aqueous [La(C6H5O7)(H2O)6], tricapped trigonal prismatic, singlet, ligand bound by 3 carboxyl O, protonated at alcohol O; ligand, in any protonation state: citrate by B3LYP-D4/C-PCM with no outer waters => shortest bond length from La to the ligand's carboxyl O 2.515 Å, longest bond length from La to the ligand's carboxyl O 2.570 Å, shortest bond length from La to water 2.654 Å, longest bond length from La to water 2.744 Å